Simulation summary

Compound, System, Functional, Remark, ΔE_seg referenced to the film's central layers (negative if exothermic) [eV per La]
a free-standing (101) film of 6 cation layers cut from tetragonal (P42/nmc) HfO2, "indexed on a 3.6 × 3.6 × 5.2 Å cell, 1×2 cell, bare, doped with 2 La for Hf and 1 O vacancy per 89 Å² cell, dopants in the second cation layer", one-shot HSE06 on r2SCAN+rVV10 orbitals and geometries, the same calculation in r2SCAN+rVV10 missed its lab check; the doped film is only metastable; the doped film is only metastable with the dopants in the middle, -0.592
free-standing (-111) slab of monoclinic (P21/c) Hf0.5Zr0.5O2 with 6 cation layers, "Hf and Zr in alternate planes, bare, doped with 2 La for Hf and 1 O vacancy per 44 Å² cell, dopants in the second cation layer", one-shot HSE06 on r2SCAN+rVV10 orbitals and geometries, the same calculation in r2SCAN+rVV10 missed its lab check; includes a move of the O vacancy to the surface, -0.365
free-standing (-111) slab of monoclinic (P21/c) ZrO2 with 6 cation layers, "bare, doped with 1 La for Zr and 1 interstitial H per 44 Å² cell, dopants in the second cation layer", LDA on r2SCAN+rVV10 geometries, the same calculation in r2SCAN+rVV10 missed its lab check, -0.071